Simulation summary

monoclinic HfO2, complex of a native oxygen interstitial and a substitutional niobium impurity at the hafnium site, charge -2, spin 1/2, about C1 symmetry, nucleus: Nb with 8 O at 2.03 to 2.37 Å, part of the defect and with the most spin by PBEsol on HSE06 geometries (remark: transition-metal guests' couplings missed their lab check; much of the isotropic part may be the PAW potential's error; the PAW potential put a test molecule's isotropic part far off; the orbital term is left out, and may be large) → ⁹³Nb Fermi contact hyperfine coupling a_iso -143 MHz